{"formula": "In2Ga3As3Sb2", "sg": "R3m", "xc": "PET-OMat-S (machine-learned potential)", "shear modulus (Hill average) [GPa]": 24.69, "Young's modulus (Hill average) [GPa]": 62.80, "elastic constant C11 [GPa]": 79.26, "elastic constant C12 [GPa]": 28.65, "elastic constant C13 [GPa]": 25.82, "elastic constant C33 [GPa]": 94.21}
{"formula": "TaZnAl2", "sg": "#119", "xc": "SevenNet-0 (machine-learned potential)", "shear modulus (Hill average) [GPa]": 30.03, "Young's modulus (Hill average) [GPa]": 83.91, "elastic constant C11 [GPa]": 182.1, "elastic constant C12 [GPa]": 169.4, "elastic constant C13 [GPa]": 82.06, "elastic constant C33 [GPa]": 201.4}
{"formula": "Rb2NaInBr4", "sg": "#10", "xc": "MACE-MPA-0 (machine-learned potential)", "shear modulus (Hill average) [GPa]": 6.42, "Young's modulus (Hill average) [GPa]": 16.85, "Poisson's ratio (Hill average)": 0.313, "longitudinal speed of sound in a polycrystal [km/s]": 2.628, "transverse speed of sound in a polycrystal [km/s]": 1.371, "elastic Debye temperature [K]": 135.6}
{"formula": "Ca2Mg3Ag", "sg": "#166", "xc": "DFT (PBEsol)", "shear modulus (Hill average) [GPa]": 19.66, "Young's modulus (Hill average) [GPa]": 50.06, "elastic constant C11 [GPa]": 62.99, "elastic constant C12 [GPa]": 24.25, "elastic constant C13 [GPa]": 21.83, "elastic constant C33 [GPa]": 69.26}
{"formula": "Ni4InSn7", "sg": "#38", "xc": "PET-OMat-S (machine-learned potential)", "shear modulus (Hill average) [GPa]": 34.13, "Young's modulus (Hill average) [GPa]": 90.20, "highest zone-centre vibration of the computed cell [cm⁻¹]": 169.5, "energy of mixing from NiIn2 and NiSn2 in the I4/mcm structure [meV/atom]": -10.40, "Poisson's ratio (Hill average)": 0.321, "longitudinal speed of sound in a polycrystal [km/s]": 3.908}
{"formula": "TaV2Ru", "sg": "#216", "xc": "PET-OMat-S (machine-learned potential)", "shear modulus (Hill average) [GPa]": 77.79, "Young's modulus (Hill average) [GPa]": 208.3, "elastic constant C11 [GPa]": 371.9, "elastic constant C12 [GPa]": 137.4, "elastic constant C44 [GPa]": 58.79, "Poisson's ratio (Hill average)": 0.339}
{"formula": "ordered MoS0.75Se0.25Te", "sg": "#156", "xc": "rVV10", "shear modulus (Hill average) [GPa]": 28.72, "Young's modulus (Hill average) [GPa]": 71.01, "elastic constant C11 [GPa]": 133.7, "elastic constant C12 [GPa]": 8.52, "elastic constant C13 [GPa]": 22.75, "elastic constant C33 [GPa]": 54.61}
{"formula": "NaCaLaH6", "sg": "#143", "xc": "PET-MAD-S 1.6 (machine-learned potential)", "shear modulus (Hill average) [GPa]": 32.22, "Young's modulus (Hill average) [GPa]": 75.25, "elastic constant C11 [GPa]": 67.10, "elastic constant C12 [GPa]": 18.12, "elastic constant C13 [GPa]": 15.52, "elastic constant C33 [GPa]": 115.4}